tetragonal Ta2Ni7Te (space group I4mm) by r²SCAN+rVV10 -> exfoliation energy 33.7 meV/Å², exfoliation energy without the dispersion term 9.3 meV/Å²